Computed values

| compound | system | functional | remark | result |
|---|---|---|---|---|
| amorphous SiO₂ surface carrying 4.1 × 10¹⁴ OH/cm² | band of the skeletal bend at C bonded to two C and Si (mixed with the C-C stretch of CH bonded to two C; Si-C stretch of C bonded to two C and Si; one mode per cell) at the reacting site after the step O-H* + SiPh(OMe)3 → O-SiPh(OMe)2* + MeOH, cell covering 1.5 square nanometres | DFT-PBEsol | such values missed their lab check in r2SCAN+rVV10; one small patch, and a learned potential made the glass; the product may have lower forms | harmonic frequency ω 1122 cm⁻¹ |
| Si(100)-(2×1), with one OH and one H on each dimer, and every OH on the same side of the row | band of the O-H stretch of OH bonded to Si (4 modes per cell), 1.2 nm² cell | r2SCAN+rVV10 | - | intensity-weighted average harmonic wavenumber 3782 cm⁻¹; anharmonic frequency (Morse estimate) 3593 cm⁻¹; ν̃_harm with H replaced by ²H 2754 cm⁻¹ |